1. polar orthorhombic (Pca21) ZrO$_2$ with Nd on 6.25% of the cation sites and compensating vacancies on 1.56% of the O sites, (001) growth plane, +2% biaxial strain, disorder represented by a single quasi-random Zr$_{30}$Nd$_2$O$_{63}$ supercell: DFT-PBEsol (remark: not checked against measurements) mean static relative permittivity at constant strain 29.8, static dielectric constant normal to the film at fixed strain 31.5, mean optical dielectric constant 5.44, long-axis (a) static dielectric constant, strain-clamped 24.2, b-axis static k value at fixed strain 33.7, static dielectric constant parallel to the polarization axis c at constant strain 31.5
2. amorphous In-Zn-O with In:Zn = 1:2, O atom (bonded to 2 In and 2 Zn; 3.37 Å from the defect) at interstitial H (charge -1; as a hydroxyl; nearest metals Zn at 2.3 Å, Zn at 2.6 Å, Zn at 2.6 Å, Zn at 2.6 Å and Zn at 2.7 Å): DFT-r2SCAN (remark: not checked against measurements; a learned potential made the glass; it may ionize in a larger cell; metals trap two of the electrons, and in HSE06 such forms are almost never as stable as charge +1; without the cell's charged background, about 0.2 eV higher per unit of positive charge; with the core hole its sign may differ) initial-state O 1s binding energy relative to the average for oxygen in the defect-free film -0.03 eV, change in the atom's initial-state O 1s binding energy on introducing the defect -0.01 eV
3. H_i in low-density a-InGaZnO$_4$ (ρ = 4.75 g/cm³): HISS (remark: a learned potential made the glass; not checked against measurements) sample-to-sample standard deviation of the transition level ε(+1/-1) between the lowest-energy sites of the respective charge states, with only the hydride counted at q = -1 0.11 eV, standard deviation over samples of the +1/-1 transition level, between each charge's most stable site 0.13 eV
4. binding of the NCS⁻ anion to [Zn(H$_2$O)$_6$]²⁺ yielding [Zn(NCS)(H$_2$O)$_5$]⁺ + H$_2$O in water, ligand, in any protonation state: thiocyanate: ωB97M-V/SMD//B3LYP-D4 with 12 explicit outer waters (remark: this method missed its lab check; the method's mean absolute error on like measurements is 1.8 log units) log₁₀ K$_{bind}$ (25 °C) 3.3, standard reaction free energy ΔG° at 25 °C -18.8 kJ/mol
5. gas-phase DI channel e⁻ + CF$_2$ICF$_2$I → 2e⁻ + CF$_2$ICF$_2$⁺ + I, parent molecule: tetrafluoro-1,2-diiodoethane: r2SCAN-D4//ωB97X-D3(BJ) thermochemical threshold at 0 K 10.47 eV
6. the gas-phase dissociative electron attachment e⁻ + Ru(CO)4(CNMe) → Ru(CO)4⁻ + CNMe, CNMe: methyl isocyanide: PBE0-D3(BJ)//ωB97X-D3(BJ) (remark: not checked against measurements) thermochemical threshold at 0 K -0.21 eV
7. amorphous In-Ga-Zn oxide (In:Ga:Zn = 1:4:1), Ga atom (bonded to 4 O; 3.97 Å from the defect) at interstitial H (charge +1; as a hydroxyl; nearest metals Ga at 2.5 Å, Ga at 2.5 Å, Ga at 2.7 Å, Ga at 2.7 Å and Ga at 2.8 Å): DFT-r2SCAN (remark: such values missed their lab check; a learned potential made the glass) ⁷¹Ga quadrupolar coupling constant C_Q 14.7 MHz, EFG asymmetry parameter η 0.52
8. antipolar orthorhombic (Pbca) Hf0.5Zr0.5O2 with Mg on 3.12% of the cation sites and compensating vacancies on 1.56% of the O sites, clamped to the polar phase's (001) plane at +2% biaxial strain, in its own lowest orientation, one quasi-random Zr16Hf15MgO63 cell: DFT-r2SCAN (remark: not checked against measurements) shortest edge length of the pseudo-cubic unit cell 4.954 Å, intermediate pseudo-cubic cell parameter 5.150 Å, longest cell edge in the pseudocubic setting 5.363 Å
9. Rh2Si (Pnma), Rh-Si divacancy: DFT-r2SCAN (remark: this method missed its lab check on diffusion in compounds; a lower path may exist) activation energy for diffusion along c (formation + migration), stoichiometric crystal at 300 °C 4.05 eV
10. Mo(NH$_2$)(HF)F* dissociation to Mo(NH$_2$)F* + HF* on β-Mo$_2$N(001) (Mo/N termination): rev-vdW-DF2 stretched Mo-F bond length in the TS geometry (bond breaking) 3.29 Å, magnitude of the imaginary frequency at the transition state in the rigid-slab approximation 38 cm⁻¹, q$_{ads}$(TS), net Bader charge -0.60 e, ZPE correction to E$_a$,fwd -0.01 eV
11. monoclinic ZrO2 (P21/c), Rh on Zr's site, net spin 1 μB at charge -4 and 0 μB at charge -5, in a metastable form at charge -5: DFT-r2SCAN (remark: one charge is never the lowest (negative U); it has rearranged away from the named sites; one vibration describes it poorly; one charge would lose its carrier to a band; such values missed their lab check) Huang-Rhys parameter for charge state -4, from the relaxed geometry of charge state -5 73, ħΩ (charge -4, -4/-5 configuration coordinate) 17 meV, ħΩ (charge -5, -4/-5 configuration coordinate) 20 meV
12. single Si_Mo defect on a site 2.3 Å under the stepped (321) surface of Mo: r2SCAN+rVV10 on rescaled rev-vdW-DF2 geometries (remark: the same calculation in rev-vdW-DF2 missed its lab check on pure metals) substitution energy of Si for Mo relative to bulk Si and bulk Mo -0.41 eV, solute segregation energy (zero at the corresponding site 4.0 Å deep, negative where this site is more stable) 0.00 eV